DFT results

Crystal  Space group  Functional  B_0 [GPa]
ordered Ba0.25Sr0.75MnO3  #164  r2SCAN+U  139
Bi2MnTiO6  #4  r2SCAN+U  65